Computed values

PbClBr in Pnma, orthorhombic by r2SCAN+rVV10 -> calculated width of the largest electronic gap close to E<sub>F</sub> 3.891 eV, calculated HOMO-LUMO gap 3.891 eV
Ba<sub>3</sub>NiSb<sub>2</sub>O<sub>9</sub> in P-3m1, trigonal, bismuth on the antimony site, substitution level 1/4 by HSE06 -> calculated width of the largest electronic gap close to E<sub>F</sub> 1.626 eV, calculated HOMO-LUMO gap 1.626 eV, M<sub>tot</sub> per cell 2 μ_B, largest single-site spin moment (m<sub>max</sub>) 1.776 μ_B
ordered CuIn<sub>0.5</sub>Al<sub>0.5</sub>SSe in C2, monoclinic, arsenic on the selenium site, substitution level 1/10 by HSE06 -> calculated width of the largest electronic gap close to E<sub>F</sub> 0.858 eV, calculated HOMO-LUMO gap 0.582 eV, M<sub>tot</sub> per cell 1 μ_B, largest single-site spin moment (m<sub>max</sub>) 0.237 μ_B
Na<sub>2</sub>NiGaF<sub>7</sub> in Imma, orthorhombic, lead on the sodium site (site 1 of 2), substitution level 1/8 by DD-RSH-CAM (remark: not the ground state; doubtful: the moment doesn't fit the electron count, so bands are partly filled on this k-mesh) -> calculated width of the largest electronic gap close to E<sub>F</sub> 8.394 eV, calculated HOMO-LUMO gap 0.000 eV, M<sub>tot</sub> per cell 8 μ_B, largest single-site spin moment (m<sub>max</sub>) 1.888 μ_B
hexagonal GeSb<sub>4</sub>Te<sub>7</sub> in P-3m1, trigonal by TASK -> calculated width of the largest electronic gap close to E<sub>F</sub> 0.381 eV, calculated HOMO-LUMO gap 0.381 eV; vs observed: GeSb4Te7 (amorphous): optical gap 0.5 eV (film, optical transmission)
CaMg<sub>3</sub>O<sub>4</sub> in Cmmm, orthorhombic, bismuth on the calcium site, substitution level 1/6 by HSE06 -> calculated width of the largest electronic gap close to E<sub>F</sub> 3.032 eV, calculated HOMO-LUMO gap 1.420 eV, M<sub>tot</sub> per cell 1 μ_B, largest single-site spin moment (m<sub>max</sub>) 0.174 μ_B
Al6Ge5 in R-3c by MS1 -> calculated width of the largest electronic gap close to E<sub>F</sub> 0.692 eV, calculated HOMO-LUMO gap 0.692 eV
KBi2SbO6 in R3, neutral K vacancy, 40-atom cell by PBEsol (remark: doubtful: the moment doesn't fit the electron count, so bands are partly filled on this k-mesh) -> calculated width of the largest electronic gap close to E<sub>F</sub> 2.271 eV, calculated HOMO-LUMO gap 0.000 eV
Rb<sub>2</sub>NiS<sub>2</sub> in Immm, orthorhombic, arsenic on the sulfur site, with 25% arsenic by HSE06 -> calculated width of the largest electronic gap close to E<sub>F</sub> 0.744 eV, calculated HOMO-LUMO gap 0.744 eV, M<sub>tot</sub> per cell 1 μ_B, largest single-site spin moment (m<sub>max</sub>) 0.264 μ_B
ordered Hf<sub>0.5</sub>Ti<sub>0.5</sub>SSe in P3m1, trigonal, tellurium on the sulfur site (site 2 of 4), substitution level 1/12 by HSE06+D3(BJ) -> calculated width of the largest electronic gap close to E<sub>F</sub> 0.498 eV, calculated HOMO-LUMO gap 0.498 eV
Zn<sub>2</sub>AlNO<sub>2</sub> in Cmc2<sub>1</sub>, orthorhombic by HSE06 -> calculated width of the largest electronic gap close to E<sub>F</sub> 3.317 eV, calculated HOMO-LUMO gap 3.317 eV
Mg<sub>2</sub>WO<sub>5</sub> in Cmcm, orthorhombic, nitrogen on the oxygen site (3-fold site), substitution level 1/30 by r2SCAN -> calculated width of the largest electronic gap close to E<sub>F</sub> 2.012 eV, calculated HOMO-LUMO gap 2.012 eV
WN<sub>2</sub> in Fd-3m, cubic by TASK -> calculated width of the largest electronic gap close to E<sub>F</sub> 1.225 eV, calculated HOMO-LUMO gap 1.225 eV
tavorite LiFeSO4F in P-1 by WC -> calculated width of the largest electronic gap close to E<sub>F</sub> 1.685 eV, calculated HOMO-LUMO gap 0.117 eV
Na<sub>2</sub>Pd<sub>3</sub>O<sub>4</sub> in Immm, orthorhombic, neutral sodium monovacancy, supercell of 36 atoms by PBEsol (remark: doubtful) -> calculated width of the largest electronic gap close to E<sub>F</sub> 0.555 eV
ScGaAlN<sub>3</sub> in P6<sub>3</sub>mc, hexagonal, phosphorus on the nitrogen site (next to 3 Al and 1 Sc), substitution level 1/18 by HSE06 -> calculated width of the largest electronic gap close to E<sub>F</sub> 3.382 eV, calculated HOMO-LUMO gap 3.382 eV